## Ag3Mg4Sn (space group R-3m), neutral vacant Sn site, supercell size: 32 atoms
HSE06 results
electronic DOS in a window of about ±0.4 eV centered on the Fermi energy: 0.263 states/eV per atom